First-principles data

amorphous Si3N4 with 4.3 NH2 and 4.3 NH per nm², reaction [CHO2]* + MoO2Cl2 → Cl* + [CHO2]MoO2Cl at a full inhibitor layer of HCOOH (bound by HCOOH + NH2* → CHO2* + NH3; 4.3 per nm²), less one molecule per cell,, 1.16 nm² cell, gas at 10 Pa
functional: transition-state theory on HSE06-D3(BJ)//r²SCAN+rVV10
remark: not checked against measurements; an unconfirmed saddle; its edge-sharing tetrahedra may be unusually reactive; one patch of a glass that a learned potential made; the slab has a lower form; with estimated vibrations
log10 of the rate constant of the reaction from the adsorbed state in s⁻¹ (400 °C): -0.3

amorphous SiO2 with 4.1 OH per nm², reaction O-[C3H9Si]* + ZrCl4 → O-ZrCl3* + [C3H9Si]Cl at a full inhibitor layer of (dimethylamino)trimethylsilane (bound by SiMe3(NMe2) + H* → SiC3H9* + C2H7N; 2.8 per nm²), 1.45 nm² cell, gas at 10 Pa
functional: transition-state theory on optB88-vdW//r²SCAN+rVV10
remark: not checked against measurements; one patch of a glass that a learned potential made; the slab has a lower form; with estimated vibrations
log10 of the rate constant of the reaction from the adsorbed state in s⁻¹ (250 °C): -4.4